compound & space group & functional & net magnetic moment μ [μ_B/atom] \\
\hline
NbZn2 & P63/mmc & r2SCAN & 0.00 \\